Task: estimate the PBEsol ΔSCF on r2SCAN+rVV10 geometries result for an N atom (bonded to O and Co, and to Si and Ni of the surface) of intact adsorbed Co(CO)3(NO) on bare NiSi(010), in the setting Pnma, whose b is the shortest axis (coverage 0.89 per nm²) (remark: its lab check passed, but had no case like this; the thin slab distorts; the surface is metastable, as it has a lower form; partly dissociated, with a bond stretched by over 18%; a bond of the surface opens).
Answer: N 1s core-level binding energy relative to EF (calibrated against one experimental peak) 398.86 eV

Q: What does ωB97M-V//ωB97X-D3(BJ) give for the formation of GeCl₃ and SiH₃Cl from GeCl₄ and SiH₃ via gas-phase abstraction (remark: this method missed its lab check on activation energies)?
A: The H(TS) − H(separated reactants) at 298 K on the doublet (S = 1/2) surface is 25.1 kJ/mol.

Task: estimate the B2GP-PLYP-D3(BJ)//ωB97X-D3(BJ) result for the gas-phase dissociative electron attachment e⁻ + MoCp2F2 → MoCp2F⁻ + F (remark: not checked against measurements).
Answer: thermochemical threshold at 0 K 3.07 eV

Task: estimate the LAK on r2SCAN geometries result for an O atom (bonded to 3 In and 1 Zn at 1.99 to 2.35 Å) in amorphous In-Ga-Zn oxide (In:Ga:Zn = 3:1:1) (defect-free, quenched sample 2) (remark: such values missed their lab check; a learned potential made the glass).
Answer: C_Q (e²qQ/h) of ¹⁷O 3.24 MHz

Task: estimate the harmonic transition-state theory on r2SCAN+rVV10//rev-vdW-DF2 result for the surface reaction SiI₃N(C(CH₃)(NCH(CH₃)₂))(CH(CH₃)₂)(ads) → iPr-AMD(ads) + SiI₃(ads) on δ-Ni₂Si(100) with Ni termination (lattice parameters b < a < c) (iPr-amd: N,N'-diisopropylacetamidinate) (remark: the same calculation in rev-vdW-DF2 missed its lab check on barriers; a lower, chelated state may have been missed; the path may rise further; only an estimate, as no saddle converged; further bonds break past the saddle).
Answer: log10 of the rate constant of the forward reaction in s⁻¹ at 200 °C 11.5, log10 of the rate constant of the forward reaction in s⁻¹ at 300 °C 11.6 and log10 of the rate constant of the forward reaction in s⁻¹ at 400 °C 11.7

Task: estimate the rev-vdW-DF2 result for HfCl₄ on clean Ni(100) (molecularly adsorbed at 1.04 per nm²) (remark: the same calculation in r2SCAN+rVV10 missed its lab check).
Answer: adsorption energy (negative if bound) -2.42 eV

Task: estimate the PBEsol result for substitutional Co on Al sites at the Σ3 (111)[11̄0] STGB in CsCl-structured RuAl (with 6.49 solute atoms per square nanometre).
Answer: local magnetic moment on the Co solute 1.50 Bohr magnetons

Task: estimate the HSE06 result for interstitial fluorine in amorphous indium gallium zinc oxide (In:Ga:Zn = 3:1:2) (site occupied as fluoride at defect charge -1, F shared by two Zn cations 2.01 and 2.17 Å away, electron chemical potential at the CBM, ½F₂ reference state) (remark: a learned potential made the glass; not checked against measurements; one site in one model).
Answer: defect formation energy E^f[X^q] for q = -1 -2.86 eV